cubic CuPd$_{2}$Ga (space group Fm$\bar{3}$m, no. 225) by r2SCAN meta-GGA => mass density 10.49 g/cm³, mean NN distance 2.611 Å, lattice parameter along the a axis 6.030 Å, ⟨d$_{NN}$⟩ (Ga site, 8-fold coordination) 2.611 Å
tetragonal Al$_{3}$PdCo$_{2}$ (space group P4/mmm, no. 123) by r2SCAN meta-GGA => lowest zone-centre optic mode frequency (negative when imaginary) 103.5 cm^-1
MgZn2Te3 (space group C2221) by DFT (PBEsol) => atomic volume 29.7 Å3/atom
tetragonal AgPd$_{5}$S (space group P4/mmm, no. 123), same cell size and shape as Pd$_{5}$AgSe by DFT (PBEsol) => bulk resistivity at room temperature 20.2 micro-ohm cm
GeSiO4 (space group Cmmm), +1.6% biaxial strain in the (010) plane by LDA (VWN) => theoretical minimum direct band gap 2.746 eV
tetragonal ZnNiY$_{2}$C (space group P4/mmm, no. 123) by HSE06 hybrid DFT => elastic stiffness coefficient c$_{33}$ 212.0 GPa, elastic stiffness coefficient c$_{44}$ 44.12 GPa, ν$_{H}$ 0.317, polycrystalline longitudinal sound velocity 5.234 km/s, v$_{t}$ (polycrystal) 2.708 km/s, Θ$_{D}$ (elastic) 343.6 K
orthorhombic NiRuNbW (space group Pmmm, no. 47) by HISS => mean density of states in a window of roughly ±0.2 eV centred on E$_{F}$ 0.550 states/eV per atom, Fermi-surface average of v$_{F}$ 6.175 10⁵ m/s
MgTiZnPt (space group F-43m) by DFT (PBEsol) => enthalpy of formation -0.58 eV atom⁻¹
cubic ZnPdLaCa (space group F$\bar{4}$3m, no. 216), same cell size and shape as CaLaPdAu by r2SCAN meta-GGA => bulk resistivity at room temperature 30.8 micro-ohm cm
hexagonal NbYN$_{2}$ (space group P6$_{3}$/mmc, no. 194) by optB86b-vdW => mean density of states in a window of roughly ±0.2 eV centred on E$_{F}$ 0.016 states/eV per atom
trigonal Nb$_{3}$Se$_{2}$Te$_{4}$ (space group P3m1, no. 156) by rVV10 => theoretical bandgap energy 0.00 eV
tetragonal Ru$_{2}$CaGeAs (space group I4mm, no. 107), biaxially strained by +1% in the (100) plane by PET-OMat-S (machine-learned potential) => lowest zone-centre optic mode frequency (negative when imaginary) 128.2 cm^-1
hexagonal Ru$_{5}$W (space group P$\bar{6}$2m, no. 189) by WC => mean density of states in a window of roughly ±0.2 eV centred on E$_{F}$ 0.778 states/eV per atom
rhombohedral As$_{2}$SSe$_{2}$ (space group R$\bar{3}$m, no. 166) by HSE06+D3 => theoretical bandgap energy 0.96 eV; vs observed: As2SSe2 (amorphous): optical gap = 1.94 eV
monoclinic ordered Sr$_{0.5}$Ca$_{0.5}$Bi$_{2}$O$_{4}$ (space group Cm, no. 8) by r2SCAN+D3(BJ) => atomic volume 17.4 Å3/atom
tetragonal RuHf$_{2}$ (space group I4/mmm, no. 139) by r2SCAN meta-GGA => phonon resistivity ρ$_{ph}$ perpendicular to c at T = 300 K 20.74 micro-ohm cm, phonon contribution to the c-axis resistivity at 300 K 51.60 micro-ohm cm, electron-phonon coupling parameter 0.506, electron mean free path at 300 K 4.490 nm
tetragonal Al$_{2}$ZnMgSr (space group I$\bar{4}$m2, no. 119), same cell size and shape as SrMgZnGa$_{2}$ by DFT (PBEsol) => mean density of states in a window of roughly ±0.2 eV centred on E$_{F}$ 0.428 states/eV per atom, isotropically averaged Drude plasma energy 5.426 eV, free-carrier plasma energy in the ab plane 5.010 eV, c-axis Drude plasma frequency 6.173 eV, product of resistivity and electron mean free path, averaged over directions 13.37 10⁻¹⁶ Ω m², basal-plane ρλ 15.05 10⁻¹⁶ Ω m²
rhombohedral KNaSe (space group R$\bar{3}$m, no. 166) by PBEsol+D3 => theoretical minimum direct band gap 1.663 eV
SrCaTi2N4 (space group P4mm) by r2SCAN meta-GGA => lowest zone-centre optic mode frequency (negative when imaginary) 118.5 cm^-1, κ$_{l}$,avg (300 K) 5.661 W/m-K, κ$_{L}$ (⊥ c, 300 K) 6.297 W/m-K, κ$_{L}$,c(300 K) 4.388 W/m-K, directionally averaged lattice thermal conductivity at 300 K without isotope scattering 5.697 W/m-K
monoclinic K₄H₄TeSSe₂ (space group No. 8) by r2SCAN meta-GGA (remark: without LO-TO splitting) => highest phonon wavenumber at q = 0 (without LO–TO splitting) 2631 cm^-1
orthorhombic Mn$_{4}$Ca$_{2}$N$_{2}$AsP (space group Amm2, no. 38) by DFT (PBEsol) (remark: not the ground state) => mean density of states in a window of roughly ±0.4 eV centred on E$_{F}$ 0.681 states/eV per atom, spin polarization near the Fermi level -19.26 %, shear modulus (VRH average) 79.29 GPa, Young's modulus E in the Hill approximation 204.3 GPa, highest phonon frequency at q = 0 for the cell used in the calculation 745.4 cm^-1, maximum local spin moment 1.053 μB
orthorhombic Bi$_{2}$Ca$_{4}$BaO$_{2}$ (space group Pmm2, no. 25) by HSE06 hybrid DFT => enthalpy of formation -1.79 eV atom⁻¹
tetragonal ordered In$_{0.5}$Ga$_{0.5}$BN$_{2}$ (space group I$\bar{4}$2m, no. 121), +1.6% biaxial (110) strain at constant perpendicular cell length by HSE06 hybrid DFT => theoretical minimum direct band gap 2.991 eV
hexagonal RuNbSi (space group P$\bar{6}$m2, no. 187), biaxially strained by +1% in the (10$\bar{1}$0) plane by HSE06 hybrid DFT => lowest zone-centre optic mode frequency (negative when imaginary) 130.6 cm^-1
NbNi5 (space group F-43m), at 6 GPa by PBEsol+DMFT => largest lasting magnetic moment of any d shell in the paramagnetic regime 0.166 μB, maximum instantaneous local moment of a d shell 1.752 μB, quasiparticle mass enhancement 1.552
orthorhombic Pb$_{2}$Sn$_{3}$S$_{2}$Se$_{3}$ (space group Imm2, no. 44) by rev-vdW-DF2 => theoretical bandgap energy 0.00 eV
Cu₂GeSTeSe (space group No. 4), on the lattice of Cu2SnSTeSe by PET-MAD-S 1.6 (machine-learned potential) (remark: without LO-TO splitting) => highest phonon wavenumber at q = 0 (without LO–TO splitting) 270 cm^-1
orthorhombic Zr$_{3}$Zn (space group Pmm2, no. 25) by r2SCAN+SOC => atomic volume 21.0 Å3/atom
rhombohedral BiAlZn$_{2}$O$_{6}$ (space group R3, no. 146) by DFT (PBEsol) => enthalpy of formation -1.63 eV atom⁻¹
Sc3InN4 (space group I4/mmm), at 4.5 GPa by PET-OMat-S (machine-learned potential) => atomic volume 11.6 Å3/atom
orthorhombic MoCr$_{2}$Nb$_{2}$Ta (space group Cmmm, no. 65), biaxially strained by -2.4% in the (010) plane by DFT (PBEsol) (remark: without LO-TO splitting) => highest phonon wavenumber at q = 0 (without LO–TO splitting) 285 cm^-1
monoclinic ordered BeZnTe$_{0.5}$Se$_{1.5}$ (space group C2, no. 5) by DFT (PBEsol) => polycrystalline longitudinal sound velocity 4.747 km/s, v$_{t}$ (polycrystal) 2.678 km/s, Θ$_{D}$ (elastic) 323.1 K